PdAu2Al4 [R-3m] by N12 -> formation energy -0.28 eV/atom
triclinic C16H10HgN4O2 [P-1, triclinic] by N12 (remark: doubtful: it includes the strain energy of another functional's geometry) -> formation energy -0.12 eV/atom
TiTa2W8 [C2/m] by PBEsol -> formation energy -0.08 eV/atom
Mg2MnPN4 [Fmm2] by HSE06 (remark: doubtful: it includes the strain energy of another functional's geometry) -> formation energy -0.71 eV/atom
orthorhombic Cu2GaAlS4 (copper gallium aluminum sulfide) [Ama2, orthorhombic] by MACE-MPA-0 (machine-learned potential) -> formation energy -0.66 eV/atom
rhombohedral TlIF6 [R-3m, rhombohedral] by PBEsol -> formation energy -1.68 eV/atom
monoclinic FeGaI6 (iron gallium iodide) [Cm, monoclinic] by r²SCAN+D3(BJ) -> formation energy -0.69 eV/atom
orthorhombic Au2GeO3 [Imm2, orthorhombic] by MACE-MPA-0 (machine-learned potential) -> formation energy -0.65 eV/atom
Sr4Al2Ge2AsP [Pm] by LDA (remark: doubtful: it includes the strain energy of another functional's geometry) -> formation energy -0.72 eV/atom
rhombohedral Cd7Se5Te2 [R3m, rhombohedral] by r2SCAN -> formation energy -0.68 eV/atom
tetragonal EuNiSi3 (europium nickel silicide) [I4mm, tetragonal] by PET-OMat-S (machine-learned potential) -> formation energy -0.57 eV/atom
VCrP8 [C2] by r2SCAN (remark: doubtful: a missing or small moment may come from starting with too little spin, or none) -> formation energy -0.35 eV/atom